orthorhombic SrSnO₃ (space group Pnma), (0 0 1) slab, 8.7 Å slab by PBEsol+D3(BJ) => conduction band minimum below the vacuum level 4.75 eV